Calculated properties

With PBEsol, we obtain for Li3TlTeSe2 [P4/mmm, #123] (remark: doubtful: the cell and its end members may not have kept one structure) a ΔH_mix relative to Li3TlTe3 (Pm-3m) and Li3TlSe3 (Pm-3m) of 20.45 meV/atom.